Ga2STe2, two-dimensional structure, using the Sb2STe2 cell parameters by PBE+D3(BJ) -> electronic density of states near the Fermi level (within about 0.2 eV) 0.583 states/eV per atom
B2InN2Sb in P3m1 by rev-vdW-DF2 -> electronic density of states near the Fermi level (within about 0.2 eV) 0.129 states/eV per atom
AgNi2Al in F-43m, at 6 GPa by GGA-PBEsol -> electronic density of states near the Fermi level (within about 0.2 eV) 0.547 states/eV per atom, mean Fermi velocity ⟨v_F⟩ 5.834 10⁵ m/s
C40 VSi2 in P6222, +2% biaxial strain in the (0001) plane by GGA-PBE -> electronic density of states near the Fermi level (within about 0.2 eV) 0.562 states/eV per atom
C2N3Nb3Ta2 in Amm2, +1.2% (001) biaxial strain by GGA-PBEsol -> electronic density of states near the Fermi level (within about 0.2 eV) 0.496 states/eV per atom, strain energy E_s 6.831 meV per atom, mean in-plane stress (negative in compression) 8.362 GPa
antimony in P63/mmc by r²SCAN -> electronic density of states near the Fermi level (within about 0.2 eV) 0.647 states/eV per atom, mean Fermi velocity ⟨v_F⟩ 11.40 10⁵ m/s, energy relative to the Pm-3m phase 345.9 meV per atom
C12Mg, two-dimensional structure, using the CdC12 cell parameters by rev-vdW-DF2 -> electronic density of states near the Fermi level (within about 0.2 eV) 0.066 states/eV per atom
rubidium triiodide in I4/mmm by DFT-LDA (remark: doubtful: it relaxed to a cell whose proportions differ from the given one's by over 8%) -> electronic density of states near the Fermi level (within about 0.2 eV) 0.809 states/eV per atom
CoO6RuSb2 in P4mm, at p = 2 GPa by LDA+U -> electronic density of states near the Fermi level (within about 0.2 eV) 0.518 states/eV per atom, spin polarisation near the Fermi level -53.96 %, highest spin magnetic moment among all atomic sites 2.777 μB
Co3PdTe4 in P2/m by DFT-LDA (remark: doubtful) -> electronic density of states near the Fermi level (within about 0.2 eV) 0.953 states/eV per atom
hcp magnesium by GGA-PBE -> electronic density of states near the Fermi level (within about 0.2 eV) 0.403 states/eV per atom, mean Fermi velocity ⟨v_F⟩ 9.828 10⁵ m/s
Mg3Se2SnTe2 in Pmmm, under uniaxial strain of +1.5% in the [001] direction by r²SCAN -> electronic density of states near the Fermi level (within about 0.2 eV) 0.044 states/eV per atom, strain energy E_s 1.507 meV per atom, uniaxial normal stress (compression negative) 1.274 GPa
Rh2Si2Th in I4/mmm, +2.4% (100) biaxial strain by WC -> electronic density of states near the Fermi level (within about 0.2 eV) 0.549 states/eV per atom
CoTe in P63/mmc, on the lattice of CrTe by r²SCAN -> electronic density of states near the Fermi level (within about 0.2 eV) 0.911 states/eV per atom, mean Fermi velocity ⟨v_F⟩ 3.205 10⁵ m/s, spin polarisation near the Fermi level -19.37 %
TiSSe, sheet by DFT-LDA -> electronic density of states near the Fermi level (within about 0.2 eV) 0.287 states/eV per atom, average in-plane Young's modulus of the sheet 67.39 N/m
Co3Ge2SiTi3 in P-6, +1% (0001) biaxial strain by GGA-PBE -> electronic density of states near the Fermi level (within about 0.2 eV) 0.835 states/eV per atom
CoMoSi in P-62m, using the MoCoGe cell parameters by DFT-LDA -> electronic density of states near the Fermi level (within about 0.2 eV) 1.452 states/eV per atom, highest spin magnetic moment among all atomic sites 0.000 μB
Hf3N4Ti in Cmmm by TPSS -> electronic density of states near the Fermi level (within about 0.2 eV) 0.354 states/eV per atom
hcp silver, -3% (0001) biaxial strain by LDA (VWN) -> electronic density of states near the Fermi level (within about 0.2 eV) 0.283 states/eV per atom, mean Fermi velocity ⟨v_F⟩ 13.32 10⁵ m/s
NiAl3 in R-3m by WC -> electronic density of states near the Fermi level (within about 0.2 eV) 0.318 states/eV per atom, mean Fermi velocity ⟨v_F⟩ 6.612 10⁵ m/s
FeMn in Pm-3m by r2SCAN+rVV10 -> electronic density of states near the Fermi level (within about 0.2 eV) 0.836 states/eV per atom, mean Fermi velocity ⟨v_F⟩ 3.514 10⁵ m/s, spin polarisation near the Fermi level 87.85 %, highest spin magnetic moment among all atomic sites 2.985 μB
AsGa5Sb4 in P4/mmm by PBE+D3 (remark: doubtful) -> electronic density of states near the Fermi level (within about 0.2 eV) 0.443 states/eV per atom
MnP-type FeAs in Pnma by GGA-PBE (remark: doubtful) -> electronic density of states near the Fermi level (within about 0.2 eV) 0.296 states/eV per atom
NiPtSi4 in R-3m, at p = 2.5 GPa by GGA-PBE -> electronic density of states near the Fermi level (within about 0.2 eV) 0.323 states/eV per atom